First-principles data

Q: What does PET-OMAD-S (machine-learned potential) give for orthorhombic HfIn2O5 [Cmcm]?
A: The lowest optical phonon at the zone centre (negative if imaginary) is 73.64 cm⁻¹, the mean lattice thermal conductivity at 300 K is 6.216 W/(m K) and the mean lattice thermal conductivity at 300 K with a single isotope of each element is 6.224 W/(m K).

Q: What does GFN1-xTB (tight binding) give for wurtzite boron phosphide (ε_[0001] = -0.8%, uniaxial)?
A: The energy relative to the unstrained cell is 0.992 meV/atom and the uniaxial stress, positive in tension is -3.348 GPa.

Q: What does r²SCAN give for NaCl-type calcium telluride (pressure: 1.5 GPa)?
A: The enthalpy relative to the NiAs type structure is -43.67 meV/atom.

Q: What does GGA-PBEsol give for monoclinic Sr3P2 (strontium phosphide) [C2/m]?
A: The mean electronic relative permittivity is 7.043 and the long-wavelength refractive index (mean over directions) is 2.654.

Q: What does r²SCAN0 give for rhombohedral IrAgS2 [R-3m]?
A: The theoretical smallest direct gap is 3.062 eV.

Task: estimate the r²SCAN result for orthorhombic TiSi (titanium monosilicide) [Cmcm].
Answer: lattice constant a 3.510 Å, lattice constant b 9.360 Å, lattice constant c 3.592 Å, density 4.275 g/cm³ and mean distance to the nearest neighbour 2.465 Å
Experimentally, TiSi (Pnma) has a density of 4.21 g/cm³ (X-ray).

Task: estimate the GGA-PBEsol result for tetragonal La2YMgO [P4/mmm].
Answer: resistivity at 300 K 33 μΩ cm

Task: estimate the r²SCAN result for orthorhombic ZnAu2 [Cmc21].
Answer: resistivity at 300 K 11 μΩ cm

Task: estimate the GGA-PBEsol result for monoclinic K2HSCl [P21/m] (keeping the K2HSBr lattice).
Answer: lowest optical phonon at the zone centre (negative if imaginary) 53.75 cm⁻¹, mean electronic relative permittivity 2.564 and long-wavelength refractive index (mean over directions) 1.601

Q: What does SevenNet-0 (machine-learned potential) give for hexagonal SnTiScN [P-6m2]?
A: The bulk modulus is 142 GPa.

Task: estimate the GGA-PBEsol result for triclinic Cu2BaGeS3Se [P1] (remark: doubtful).
Answer: static dielectric constant 13

Q: What does GGA-PBEsol give for rhombohedral ordered IrAsTe0.25Se0.75 [R3] (remark: without LO-TO splitting)?
A: The highest zone-center phonon frequency is 274 cm⁻¹.